With PBEsol, we obtain for rhombohedral ordered Cd₀.₅Zn₀.₅In₂O₄ (space group R3m) (+0.8% biaxial strain in the (0001) plane) a lowest zone-center optical phonon frequency (negative if imaginary) of 75.22 cm⁻¹.

Calculations on orthorhombic Ca₂GeO₄ (space group Fddd) with r²SCAN yield a lowest zone-center optical phonon frequency (negative if imaginary) of 98.82 cm⁻¹, a lattice thermal conductivity (κ_xx + κ_yy + κ_zz)/3 at 300 K of 7.388 W/mK and a κ_l,avg (300 K, no isotope scattering) of 7.457 W/mK. Measurements on Ca2GeO4 (cunyite, Pnma) find a thermal conductivity of 0.03 W/(cm K) (298 K, Cr4+-doped laser crystal).